Calculated properties

compound  symmetry  method  result
gadolinium gallium garnet (Gd3Ga5O12)  -  DFT-r2SCAN  V_zz(Gd) -9.22 ×10²¹ V/m²; Gd-site field-gradient asymmetry parameter 0.68; magnitude of C_Q(Gd) 283 MHz; Gd NQR frequency ν_NQR (highest line) 152 MHz; V_zz(O) 6.22 ×10²¹ V/m²; O-site field-gradient asymmetry parameter 0.62
LaFe2SiB  I4mm  DFT-r2SCAN  formation enthalpy -0.30 eV/atom
Ag2Na4PSb  Amm2  DFT-r2SCAN  n-type DOS effective mass 0.50 m0; effective density of states for electrons at T = 300 K 9e+18 cm⁻³; energy separation between the two lowest conduction bands 0.06 eV; m_h* 0.66 m0; density-of-states mass m_d* for holes 0.72 m0; N_V (300 K) 1.5e+19 cm⁻³
Co2La3O12SrTi2  C222  r²SCAN+U  magnitude of C_Q(Co) 115 MHz; Co NQR frequency ν_NQR (highest line) 22.4 MHz; V_zz(Ti) -0.68 ×10²¹ V/m²; Ti-site field-gradient asymmetry parameter 0.19; magnitude of C_Q(Ti) 4.09 MHz; Ti NQR frequency ν_NQR (highest line) 0.873 MHz
HfTaC  P3m1  DFT-r2SCAN  formation enthalpy -0.68 eV/atom
AgS4Ta2  P-3m1  r²SCAN+rVV10  CIE L* 63; CIELAB a* -2; color parameter b* -5; CIELAB chroma C* 6
C15H16O4  P21  r²SCAN+rVV10  formation enthalpy -0.22 eV/atom
AlMg14Mn  Amm2  DFT-r2SCAN  maximum ρλ over the transport axes 16.9 ×10⁻¹⁶ Ω m²; transport spin polarisation 20 %
AlAuSc2  P4/mmm  DFT-r2SCAN  average partial charge on scandium by Bader partitioning 1.49 e; average partial charge on gold by Bader partitioning -1.69 e; average partial charge on aluminum by Bader partitioning -1.29 e
Al4Cu3InLa2  P-4m2  DFT-r2SCAN  calculated energy band gap 0.00 eV
Ca2ILiO6  R-3  r²SCAN shifted to the HSE06 gap  refractive index at 589 nm (E ⊥ c) 1.86; refractive index along the c axis at 589 nm 1.85
Ca3AgGa2  Cmmm  DFT-r2SCAN  electronic density of states at the Fermi level N(E_F) 0.53 per eV per atom